Calculated properties

## monoclinic Ag2NiRhF8(10-1) surface [#10], top layer 2 F, then 2 F and Ag2NiRh
r²SCAN results
site-projected magnetic moment of the outermost Ni atoms: 1.53 μ_B

## orthorhombic MoMn2B4(112) surface [#71], top layer B, then MnB
r²SCAN results
site-projected magnetic moment of the outermost Mn atoms: 2.91 μ_B